Calculated properties

HSE06 run on BaCoNiP2 (barium cobalt nickel phosphide), slab model of the (100) surface, thickness ≈ 8 Å finished: work function Φ = 3.62 eV
r2SCAN run on V3Te2 (vanadium telluride) (I4/mmm), Se_Te center, on 1 of 10 sublattice sites finished: D(E) averaged from about 0.4 eV below to about 0.4 eV above E_F = 0.681 states/eV per atom
r2SCAN run on Mg2CdZn3Te6 (magnesium cadmium zinc telluride) (P1), Au_Mg center (site 2 of 2), on 1 of 4 sublattice sites finished: lattice constant a = 4.368 Å, unit cell dimension b = 7.314 Å, c-axis length = 11.85 Å, doped-site bond distance d_avg, averaged over the 4 nearest neighbours = 2.739 Å, relative variation of the volume per atom = -1.112 %
PBEsol run on Cs3AuO (cesium gold oxide) (P63/mmc), neutral V_O center, 30-atom supercell, referenced to the pure elements finished: defect formation enthalpy ΔH_f = 3.45 eV
HSEsol run on Ba2HfOS3 (Immm), (010)-oriented surface, 10.0 Å thick film finished: ionization energy = 5.01 eV
r2SCAN run on V-Fe-Ga compound V2FeGa (Ama2), (110)-oriented surface, 9.3 Å thick film finished: D(E) averaged from about 0.2 eV below to about 0.2 eV above E_F = 0.821 states/eV per atom
LDA run on SrCa2N2 (P-3m1), (11-20) surface, 11.8 Å film finished: calculated minimum vertical band gap = 0.784 eV
HSE06 run on CuInSSe (P1) finished: heat of formation = -0.58 eV per atom
LDA run on LaCoNiAs2 (lanthanum cobalt nickel arsenide) (Cmme), Ga_As center (4-fold site), on 1 of 12 sublattice sites finished: D(E) averaged from about 0.4 eV below to about 0.4 eV above E_F = 0.698 states/eV per atom
PET-OMat-S (machine-learned potential) run on ordered Li2Te0.25S0.75 (Pm-3m) finished: transverse sound velocity v_t of the polycrystalline aggregate = 3.418 km s⁻¹, Debye temperature from elastic constants = 434.2 K
r2SCAN run on Sc2Zr2N3 (scandium zirconium nitride), slab model of the (001) surface, ~11 Å thick, indexed on the ordered crystal's axes, outermost Zr replaced by Ti finished: D(E) averaged from about 0.2 eV below to about 0.2 eV above E_F = 0.380 states/eV per atom, spin polarization near E_F = 15.34 %, max. atomic spin moment m_s = 0.719 μ_B
HSE06 run on WInO4 (P21/c), S substituting for O (2-fold site), 1 in 16 finished: D(E) averaged from about 0.4 eV below to about 0.4 eV above E_F = 0.247 states/eV per atom
r²SCAN+D3(BJ)-ATM run on ordered Ca2IrRhAl0.5Ga0.5 (C2) finished: heat of formation = -0.66 eV per atom
LDA run on Ac2SH4 (R-3m), neutral Ac vacancy, 49-atom cell, from the pure elements (remark: doubtful: it includes the strain energy of another functional's geometry) finished: defect formation enthalpy ΔH_f = 8.57 eV
PBEsol run on Ta-V-Ru-Al compound TaVRuAl (F-43m), (110)-oriented surface, 4.4 Å thick film finished: D(E) averaged from about 0.2 eV below to about 0.2 eV above E_F = 1.099 states/eV per atom, spin polarization near E_F = 26.04 %, max. atomic spin moment m_s = 1.582 μ_B
SevenNet-l3i5 (machine-learned potential) run on BCl2H8InNa4O8 (P-4m2) finished: heat of formation = -1.46 eV per atom